Simulation summary

r²SCAN+rVV10//PBE0-D3(BJ) run on gas-phase reaction SiH2(CH3)2 → SiHCH3 + CH4 (remark: the same calculation in ωB97M-V missed its lab check on main-group barriers) finished: ΔH‡ at 298 K for one step = 292.3 kJ/mol
r²SCAN+rVV10 run on rocksalt-structured AlN with 8.33% of its cation sites taken by Mg and 8.33% by Ti, zero stress, one Al40Mg4Ti4N48 special quasirandom structure (SQS) finished: average effective coordination number of N = 5.9, average length of bonds to N = 2.035 Å
scalar-relativistic r²SCAN run on two-atom system of uncharged V and Tl in free space, lowest electronic state found, unrestricted calculation finished: S² expectation value at an internuclear distance of 1.3 Å = 12.01, S² expectation value at an internuclear distance of 1.4 Å = 6.46, S² expectation value at an internuclear distance of 1.5 Å = 6.42, S² expectation value at an internuclear distance of 1.6 Å = 6.40, S² expectation value at an internuclear distance of 1.8 Å = 12.01, S² expectation value at an internuclear distance of 2 Å = 12.01
RPBE//r²SCAN+rVV10 run on Cl-adsorbed Cu(111) (θ = 6.1 Cl/nm², initially adsorbate-free surface), removal of one surface atom as Cu(g), 0.66 nm^2 surface supercell (remark: not checked against measurements; an upper bound) finished: removal energy of the most easily removed site found, with surface species providing any ligands = 3.23 eV
r²SCAN+rVV10//rev-vdW-DF2 run on the reaction Ir(CH2CCH2)* → Ir* + CH2CCH2* on Ir(211) (remark: this method puts whole depositions too far uphill) finished: energy change of the surface reaction, each species adsorbed on its own = 0.12 eV
HSE06 run on α-Al2O3 [R-3c], interstitial O next to interstitial O, in its lowest form at each charge (remark: not checked against measurements) finished: charge-state +2 relaxation volume, Fermi level pinned to the valence band edge = 23.1 Å^3, relaxation volume for q = +2, EF at the CBM = 39.5 Å^3
rev-vdW-DF2 run on surface dissociation step CH3CH* + * → CH2CH* + H* on Ni/Si-terminated NiSi(111) (remark: this method missed its lab check) finished: activation energy from the adsorbed reactant = 1.31 eV
rev-vdW-DF2//r²SCAN+rVV10 run on Si(110), with one F on each top Si atom, etch step (*Si)(*SiF)2SiF + H2O(g) → (*Si)(*SiF)SiF(OH) + *SiHF (H2O breaking the Si-Si chain bond), 1.25 nm² cell (remark: r2SCAN+rVV10 missed its lab check on barriers) finished: Ea (from the adsorbed state) = 2.74 eV, E(TS) − E(separated reactants) = 2.38 eV, reverse activation barrier = 2.44 eV
rev-vdW-DF2//r²SCAN+rVV10 run on bare Ru(0001), (1,3-cyclohexadiene)(p-cymene)ruthenium adsorbed on a full inhibitor layer of bis(dimethylamino)dimethylsilane (bound by SiMe2(NMe2)2 → SiC6H17N2* + ½ H2; 1.9 per nm²), less one molecule per cell,, 1.57 nm² cell (remark: not checked against measurements; it binds more strongly between the inhibitors) finished: molecular adsorption energy (negative if bound) = -1.21 eV
r²SCAN+rVV10 run on scandium-doped HfO2 in the polar Pca2_1 phase, Sc on 6.25% of cation sites with compensating V_O on 1.56% of O sites, (001) epitaxial film, -1% biaxial strain, alloy modeled by one Hf30Sc2O63 SQS (remark: not checked against measurements) finished: lattice constant a = 5.172 Å, lattice constant b = 4.969 Å, lattice parameter c = 5.088 Å
RPBE//r²SCAN+rVV10 run on 4H-SiC(0001) with all other sites capped by H, reaction C2H2(g) → C2H2* (addition to dangling bonds; one C atom bonds to the bare site) at a bare Si atom, neighbouring Si capped by H, 0.98 nm² simulation cell (remark: not checked against measurements) finished: adsorption energy prior to reaction, negative for binding = 0.08 eV, energy change on going from the separated reactants to the product = -0.59 eV
ωB97X-D3(BJ) run on gaseous SiH2INHNH2 finished: dipole moment = 1.15 D
r²SCAN + defect scattering theory run on CoSi [P2_13], Ge_{Si} (remark: not checked against measurements; only the initial slope, as a whole at.% may add far less) finished: residual resistivity per atomic percent in the dilute limit = 4.24 μΩ cm per at.%
RPBE//rev-vdW-DF2 run on Mo(111) with adsorbed CH3I (remark: the same calculation in rev-vdW-DF2 missed its lab check) finished: energy of adsorption (negative = exothermic) = -0.43 eV, formation energy relative to CH4(g), HI(g) and H2(g) = 0.30 eV
DD-RSH-CAM run on HfZrO4 [Cmmm], Bi on Zr's site (remark: this method missed its lab check) finished: max. stable charge state q = 1 e, lowest stable net charge = -1 e
transition-state theory on r²SCAN+rVV10 run on hydroxylated m-ZrO2(-111) with 4.5 × 10¹⁴ bridging OH/cm², reaction O-H* + Hf(NMe2)4 → O-Hf(NMe2)3* + HNMe2 (Hf(NMe2)4 = tetrakis(dimethylamido)hafnium) at a full inhibitor layer of butanethiol (bound by BuSH + OH* → C4H9S* + H2O; 3.0 per nm²), less one molecule per cell,, 1.33 nm² periodic slab, gas held at 10 Pa (remark: not checked against measurements; an unconfirmed saddle; with estimated vibrations) finished: Arrhenius activation energy Ea with the adsorbed state as initial state, T = 250 °C = 0.67 eV, log10 of the prefactor of the reaction from the adsorbed state in s⁻¹ at 250 °C = 13.1, log10 of the first-order rate constant for reaction of the adsorbed species, in s⁻¹, at 250 °C = 6.6, log10 of the rate constant of the reverse reaction in s⁻¹ at 250 °C = 9.8, log10 γ (γ = reaction probability per collision) at 250 °C = -4.8
transition-state theory with Eckart tunneling on PW6B95-D3(BJ)//ωB97X-D3(BJ) run on gas-phase oxidative addition RhCp + CH4 → RhH(CH3)Cp (remark: the same calculation in ωB97M-V missed its lab check on rates; needs a change of spin, so may be far slower; may be far slower at low pressure) finished: log10 of the high-pressure-limit rate constant (cm³ molecule⁻¹ s⁻¹) for the singlet pathway at 100 °C = -15.1, log10 of the high-pressure-limit rate constant (cm³ molecule⁻¹ s⁻¹) for the singlet pathway at 200 °C = -14.6, log10 of the high-pressure-limit rate constant (cm³ molecule⁻¹ s⁻¹) for the singlet pathway at 300 °C = -14.2, log10 of the high-pressure-limit rate constant (cm³ molecule⁻¹ s⁻¹) for the singlet pathway at 400 °C = -13.9
rev-vdW-DF2 run on surface-bound SiHCl on (10-11)-oriented hexagonal MoSi2 with silicon termination (remark: this method missed its lab check) finished: formation energy relative to SiH4(g), HCl(g) and H2(g) = -1.70 eV
r²SCAN with HSE06 band edges run on CuAu-I GaAlAs2, Ge_{Ga}, ordered alloy (remark: a further charge may be stable; this method missed its lab check) finished: max. stable charge state q = 1 e, lowest stable net charge = 0.00 e
HSE06 on r²SCAN geometries run on amorphous InGaZnO4, Zn atom (bonded to 5 O; to 4 O without the defect; 2.54 Å from the defect) at interstitial H (charge +1; as a hydroxyl; nearest metals Zn at 2.3 Å, Zn at 2.3 Å, Zn at 2.5 Å, In at 2.6 Å and Ga at 2.9 Å) (remark: such values missed their lab check; a learned potential made the glass) finished: C_Q(⁶⁷Zn) = 24.1 MHz
r²SCAN-D4//ωB97X-D3(BJ) run on ZnClI → ZnCl + I (gas phase) (remark: not checked against measurements) finished: bond dissociation energy (BDE) at 0 K = 3.23 eV
r²SCAN on r²SCAN+rVV10 geometries run on reduced-density amorphous SiO2, one HCl molecule, lowest-energy site in one cell, centered 3.28 Å from the nearest atom of the pristine glass, shortest contact H–O 2.03 Å (remark: not checked against measurements; the glass is a bond-switching model) finished: solution energy (relative to the free gas, negative if bound) = -0.21 eV
optB88-vdW//r²SCAN+rVV10 run on pristine W(110), reaction Hf(OiPr)4 → Hf(OiPr)3* + OiPr* (Hf(OiPr)4 = tetraisopropoxohafnium) at a full inhibitor layer of butanethiol (bound by BuSH → C4H9* + S* + ½ H2; 2.7 per nm²), simulation cell cross-section 1.48 nm² (remark: not checked against measurements; the inhibitors move aside, over an unknown barrier) finished: reaction energy to the adsorbed products, relative to the separated reactants = -1.43 eV
ωB97M-V//r²SCAN+rVV10 run on SiMe3(NMe2) adsorbed on fluorinated wurtzite ZnO(10-10), with 11.9 F per nm², associative (non-dissociative) adsorption at 0.75 nm⁻² (remark: not checked against measurements; the surface is metastable, as it has a lower form; a bond of the surface opens) finished: adsorption energy, defined as E(adsorbate/surface) − E(surface) − E(free adsorbate) = -1.61 eV